| crystal | case | method | average first-shell bond length of Be [Å] |
|---|---|---|---|
| O-deficient, Be-doped monoclinic HfO$_{2}$ (P21/c), 3.12% of cation sites holding Be and 1.56% of O sites empty for charge neutrality | clamped to the polar phase's (001) plane at +2% biaxial strain, in its own lowest orientation, one quasi-random Hf31BeO63 cell | r2SCAN+rVV10 | 1.573 |